Q: What does r2SCAN meta-GGA give for a Zn atom (bonded to 4 O; 3.52 Å from the defect) at interstitial H (charge -1; as H on metal; nearest metals Zn at 1.6 Å, In at 1.8 Å, Zn at 2.4 Å, Zn at 2.9 Å and Zn at 3.1 Å) in amorphous indium-zinc oxide (1:2 In:Zn) (remark: not checked against measurements; a learned potential made the glass; usually not the lowest form at this charge; without the cell's charged background, about 0.2 eV higher per unit of positive charge; with the core hole its sign may differ)?
A: The initial-state Zn 1s binding-energy shift (relative to its element's mean in the defect-free film) is 0.00 eV and the initial-state Zn 1s binding-energy shift (relative to the same atom without the defect) is -0.12 eV.

Task: estimate the r2SCAN meta-GGA result for a Zn atom (bonded to 4 O; 2.75 Å from the defect) at interstitial H (charge +1; as a hydroxyl; nearest metals Zn at 2.3 Å, Zn at 2.5 Å, Zn at 2.5 Å, Zn at 2.6 Å and Zn at 2.7 Å) in amorphous gallium-zinc oxide (1:5 Ga:Zn) (remark: not checked against measurements; a learned potential made the glass; without the cell's charged background, about 0.2 eV higher per unit of positive charge; with the core hole its sign may differ).
Answer: initial-state Zn 1s binding-energy shift (relative to its element's mean in the defect-free film) 0.04 eV and initial-state Zn 1s binding-energy shift (relative to the same atom without the defect) 0.07 eV

Q: What does r2SCAN meta-GGA give for a Zn atom (bonded to 4 O; 3.81 Å from the defect) at an O vacancy (charge +2; the missing O was bonded to 1 Ga and 2 Zn; nearest metals Zn at 1.7 Å, Ga at 2.6 Å, Zn at 3.1 Å, Zn at 3.2 Å and Ga at 3.3 Å) in amorphous gallium-zinc oxide (1:2 Ga:Zn) (remark: not checked against measurements; a learned potential made the glass; without the cell's charged background, about 0.2 eV higher per unit of positive charge; with the core hole its sign may differ)?
A: The initial-state Zn 1s binding-energy shift (relative to its element's mean in the defect-free film) is -0.37 eV and the initial-state Zn 1s binding-energy shift (relative to the same atom without the defect) is -0.16 eV.